Calculated properties

Task: estimate the r²SCAN result for Rh2HoGe2 in I4/mmm.
Answer: atomic volume 17 Å^3/atom

Q: What does r²SCAN+rVV10 give for InCuSiSe4 in I-4?
A: The largest eigenvalue of κ_lat (r2SCAN, phonon BTE, T = 300 K) is 6.23 W/(m K).